Simulation summary

Q: What does DFT-r2SCAN give for Mg on the Si site neighboring S on the C site (Mg_Si–S_C) in 4H-SiC (4H polytype, charge 0, on the Si site with 4 C at 1.88 to 1.89 Å and the C site with 4 Si at 1.89 Å, atom: Mg with 4 C at 2.03 to 2.60 Å and 1 S at 2.34 Å, part of the defect)?
A: The Bader charge of Mg (ground state) is 1.56 e.